r²SCAN gives neutral V(Cu) (site 1 of 3) in AgCu5 (P4/mmm) (54-atom supercell) a mean radial displacement of the defect's first coordination shell (positive outward) of -0.035 Å and a greatest distance moved by any host atom of 0.065 Å.
r²SCAN predicts that AgCu6(100) (Immm) (thickness t = 3.9 Å) has a mean NN distance of 2.475 Å, a vertical distance between the film's topmost and bottommost nuclei of 2.880 Å and a shortest interatomic contact of 2.426 Å.
MVS predicts that Y(Pd) in delta-Al3Pd2 (1 out of 18) has a N(E) within ~0.4 eV of E_F of 0.233 states/eV per atom.
LDA gives B(C) in antiperovskite AlCY3 (1 out of 8) (remark: doubtful: it includes the strain energy of another functional's geometry) a substitution energy of 1.65 eV.
GGA-PBEsol predicts that Fe(Ir) in AlCoIrTi (F-43m) (1 out of 8) has a substitution energy of 0.81 eV.
GGA-PBEsol gives neutral V(Sr) (8-fold site) in Ge2NiSr2 (C2/m) (30-atom cell, μ_i = μ_i(pure element)) an energy of formation of 2.40 eV.
r²SCAN predicts that LaNNi2Sb(100) (Cmcm) (thickness t = 7.5 Å) has a mean NN distance of 2.112 Å, a vertical distance between the film's topmost and bottommost nuclei of 6.508 Å and a shortest interatomic contact of 1.755 Å.
PBEsol+DMFT gives Pb(Zr) in CrN6Ti3Zr2 (P-1) (1 out of 4) a maximum dynamically screened moment of a d shell in the paramagnetic state of 2.398 μB and a largest unscreened (instantaneous) d-shell local moment of 2.749 μB.